Computed values

With HSE06, we obtain for CuGa3Se5 (C222) a calculated energy gap of 0.6 eV. When CuGa3Se5 (phase not stated) is measured, the band gap is 1.82 eV.